Formula  Space group  System  Method  Distance from the Sc atom to its nearest neighbour, Se (charge 0) [Å]  Displacement of the Sc atom from the lattice site (charge 0) [Å]
rhombohedral dibismuth triselenide  R-3m, no. 166  Sc-for-Bi substitution  HSE06 hybrid DFT  2.72  0.22